{"compound": "one O atom on free-standing graphene with a divacancy whose 4 rim atoms each carry one H", "system": "at a site where it displaces an atom of the sheet", "method": "r2SCAN+rVV10", "remark": "bonds of the sheet break open", "perpendicular distance to the sheet mid-plane [Å]": 1.38, "radial distance from the surface normal through the defect centre [Å]": 1.10, "distance from the guest O to the nearest H atom in the sheet [Å]": 0.97, "distance from the guest O to the nearest C atom in the sheet [Å]": 1.36}